Computed values

DFT (PBEsol) predicts that L12-ordered PtFe3 (311) (film thickness 5.5 Å) has a workfunction of 4.54 eV.
HSE12 gives a (100) slab of BiCuO3 (around 10 Å in thickness, indices relative to the ordered structure's axes, outermost Bi exchanged for Sb) (remark: doubtful: this k-mesh is coarse for a metal) a workfunction of 6.26 eV.
r2SCAN meta-GGA gives the (110) surface of Ru4CoAl5 [P4/mmm] (6.3 Å film) a workfunction of 4.79 eV.
mBEEF gives tetragonal Cr4V5 (110) [I4/mmm] (film thickness 18.4 Å) a workfunction of 4.83 eV.
optB88-vdW gives the (100) surface of BaAuIn2Ge [I4mm] (9.3 Å film) a workfunction of 3.83 eV.
HSE12s predicts that tetragonal In3HfSc2 (101) [P4/mmm] (film thickness 6.1 Å) has a workfunction of 3.76 eV.
MS1 gives the (100) surface of Ti5IrGa2 [I4/mmm] (4.5 Å film) a workfunction of 4.51 eV.
DFT (PBEsol) predicts that a (110) slab of Al2CoIr (thickness ≈ 10 Å, Cu substituted for the outermost Al) has a workfunction of 5.06 eV.
HSE06 hybrid DFT gives tetragonal NiIrCaP2 (100) [I-4m2] (film thickness 7.9 Å) a workfunction of 3.97 eV.
DFT (PBEsol) predicts that a (100) slab of MoV2Nb8 (around 8 Å in thickness, indices relative to the ordered structure's axes, outermost V exchanged for Ti) has a workfunction of 3.67 eV.
DFT (PBEsol) predicts that orthorhombic In2PdZr (001) [Cmcm] (film thickness 10.4 Å) has a workfunction of 4.13 eV.
HSE06 hybrid DFT gives trigonal BiInAu (11-20) [P3m1] (film thickness 9.4 Å) a workfunction of 4.22 eV.
AM05 predicts that triclinic In2Pd8La (010) [P-1] (film thickness 12.3 Å) has a workfunction of 4.36 eV.
DFT (PBEsol) predicts that rhombohedral GaPd6Ba2As (11-20) [R-3m] (film thickness 9.9 Å) has a workfunction of 3.96 eV.
r2SCAN meta-GGA predicts that tetragonal Y2Sb (100) [P4/nmm] (film thickness 6.6 Å) has a workfunction of 3.19 eV.
mBEEF gives orthorhombic TiInAgS3 (010) [Cmcm] (film thickness 7.6 Å) a workfunction of 4.44 eV.
HSEsol predicts that orthorhombic NbSi2C3 (010) [Imm2] (film thickness 9.7 Å) has a workfunction of 5.61 eV.
r2SCAN+SOC predicts that tetragonal SnHf8 (110) [I4/mmm] (film thickness 13.4 Å) has a workfunction of 4.11 eV.
DFT (PBEsol) gives the (11-20) surface of Mo4GaGeC2 [P-6m2] (7.7 Å film) a workfunction of 4.33 eV.
HSE06 hybrid DFT gives a (11-20) slab of NiCo2Ir (thickness t ≈ 8 Å) (remark: doubtful: the run may have ended in a false, metastable or unconverged electronic or spin state) a workfunction of 4.31 eV.
DFT (PBEsol) predicts that tetragonal Mn3TaTi2 (110) [P4/mmm] (film thickness 8.4 Å) has a workfunction of 4.75 eV.
HSE06 hybrid DFT gives the (010) surface of Hf2NbAl [Cmcm] (9.9 Å film) a workfunction of 3.82 eV.
SG4 gives the (10-10) surface of CaBi [P63/mmc] (4.2 Å film) (remark: doubtful) a workfunction of 2.59 eV.
DFT (PBEsol) predicts that orthorhombic TiSiGe (010) [Fdd2] (film thickness 8.6 Å) has a workfunction of 3.97 eV.